Calculated properties

Q: What does DFT-PBE give for the (100) RuCoSi₂ surface (space group P2₁, no. 4) (film 9.2 angstroms in thickness)?
A: The surface energy per unit area is 2.34 J m-2.

Task: estimate the DFT-PBE result for the (11-20) surface of Rb2LiFeF6 (space group P-3m1) (6.1 Å film).
Answer: surface energy per unit area 0.18 J m-2

Task: estimate the PET-OMat-S (machine-learned potential) result for the (100) SrCuNiAs₂ surface (space group I4̄m2, no. 119) (film 4.1 angstroms in thickness).
Answer: surface energy per unit area 0.71 J m-2

Q: What does DFT-PBEsol give for the (112̄0) Pd₂BiSb surface (space group P6̄m2, no. 187) (film 10.5 angstroms in thickness) (remark: doubtful: it includes the strain energy of another functional's geometry)?
A: The surface energy per unit area is 0.83 J m-2.